First-principles data

formula; system; theory; remark; energy barrier for moving the defect-free domain wall over the same wall area [eV]
Y dopant on the Hf site at the 180° (010) domain wall in orthorhombic Pca2_1 HfO2; tetragonal pattern preserved, polar layers aligned, ε = -2% biaxial ⊥ polar axis, q = -1, site (0, 0, 0) in the non-polar parent cell, 52 Å² of wall per defect, O kept within its cation tetrahedron during wall motion; PBEsol on r2SCAN+rVV10 geometries; not checked against measurements; 0.131
Mn dopant on the Al sublattice at the (11-20)-plane 180° domain wall in wurtzite AlN; a-plane (armchair) inversion domain boundary, q = -1, one defect in every 107 Å² of boundary, no bowing during motion; PBEsol on r2SCAN+rVV10 geometries; not checked against measurements; 1.873